At the LAK on r2SCAN geometries level, a Ga atom (neighbours O at 1.88, 1.90, 1.92, 2.06 and 2.19 Å; nearest metal In at 2.95 Å; 3.43 Å from the defect) at an O vacancy (charge +2; the missing O was bonded to 2 In and 2 Ga; nearest metals Ga at 2.0 Å, Ga at 2.3 Å, In at 2.5 Å, In at 2.5 Å and Ga at 3.0 Å) in a-InGaZnO4 (cooling rate 3 K/ps) (remark: such values missed their lab check; a learned potential made the glass; the sign means little, as η is near 1) shows a ⁷¹Ga quadrupolar coupling constant C_Q of 26.6 MHz and a quadrupole asymmetry parameter η of 0.91.